DFT (PBEsol) predicts that Nb2MoNi (P4/mmm) has a Θ_D (elastic) of 353.3 K.